First-principles data

## wurtzite-structure AlN containing 25 at.% magnesium and 12.5 at.% tantalum relative to total cations, (0001) epitaxial film, -2% biaxial strain, alloy modeled by one Al₃₀Mg₁₂Ta₆N₄₈ SQS
r²SCAN+rVV10 results
remark: this method missed its lab check
kt^2: 7.7 %

## bare W(110) slab, reaction C4H7O* + H2O → butanal + OH* at a full inhibitor layer of butanal (bound by butanal → C4H7O* + ½ H2; 4.0 per nm²), slab cell with a surface area of 1.48 nm²
rev-vdW-DF2//r²SCAN+rVV10 results
remark: r2SCAN+rVV10 missed its lab check on layers' densities and losses; a higher saddle may lie on the way
reaction barrier from the adsorbed state: 1.39 eV
ETS − E(separated reactants): 0.76 eV

## gas-phase reaction SiCl(CH3)3 + HOSiH2OSiH2OH → Si(CH3)3(OSiH2OSiH2OH) + HCl, second reactant: a molecular model of a pair of neighbouring silanols; surface modeled: silica
ωB97X-D3(BJ) results
new Si–O bond length in the first product: 1.66 Å
Si-O Mayer BO (bond formed, product 1): 1.02
new H–O bond length in the first product: 0.96 Å
H-O Mayer BO (bond formed, product 1): 0.93
Hirshfeld atomic charge of the silicon at the reaction centre in the first product: 0.45 e
H-Cl bond length in the second product (bond formed by the reaction): 1.28 Å

## SiO2 (P3121), α-quartz structure, in uniaxial strain normal to (0001), lateral lattice held
HSE06 on r²SCAN geometries results
remark: on a coarse k-mesh that may miss the band edges
Eg at the highest stress reached with r2SCAN: 2.27 eV